First-principles data

clean Al(111) surface after uptake of 3.6 O atoms/nm², in-plane supercell area: 0.83 nm2 by r2SCAN+rVV10 (remark: from a provisional projection) → mean ICOHP of the intact back bonds to Al before the modification (surface Al bonded to 1 O of the added atoms) -1.97 eV, mean ICOHP of the intact back bonds to Al after the modification (surface Al bonded to 1 O of the added atoms) -1.74 eV